Calculated properties

| crystal | space group | functional | result |
|---|---|---|---|
| beta-GaS | P63/mmc | PBEsol, with the gap widened to HSE06's | electronic permittivity with the gap widened to HSE06's 5.9; static permittivity with the gap widened to HSE06's 8.2 |
| Cu5O2(AsO4)2 | P-1 | r²SCAN+U | density 5.13 g/cm³; energy above competing phases 14 meV/atom |